Computed values

[PBE] CoPd2Ni3 (Amm2), (010) facet, slab thickness = 5.6 Å: surface energy = 1.8 J/m2
[PBE] Co10Ag3Pd (Pm): density = 9.410 g/cm³, mean distance to the nearest neighbour = 2.490 Å, lattice constant a = 4.561 Å, lattice constant b = 2.634 Å, lattice constant c = 15.06 Å, β of the conventional cell = 95.96 °
[PBE] TiGe2O6 (C2), (001) facet, slab thickness = 17.6 Å: mean distance to the nearest neighbour = 1.766 Å, distance between the film's outermost nuclei = 14.86 Å, shortest distance between two atoms = 1.752 Å
[revPBE+D3(BJ)] HgZnSSe (R3m), neutral vacancy on the Hg sublattice (V_Hg), 28-atom supercell (remark: doubtful): net spin moment of the cell = 0.488 μB, largest spin moment on one atom = 0.105 μB
[PBEsol] β-gallium sesquioxide, (100) facet, slab thickness = 18.2 Å: ionization energy = 7.1 eV
[PBE+D3(BJ)] TiSnS3Se (P3m1), neutral vacancy on the S sublattice (V_S) (site 2 of 3), 24-atom supercell: mean outward shift of the defect site's first shell of neighbours = -0.028 Å, largest shift of a host atom = 0.690 Å
[r2SCAN] GaAlSb2 (C2/m), neutral H interstitial, 32-atom cell: largest shift of a host atom = 0.247 Å
[PBEsol] Au3In (Pmmn), (100) surface, 9.4 Å film: work function = 4.9 eV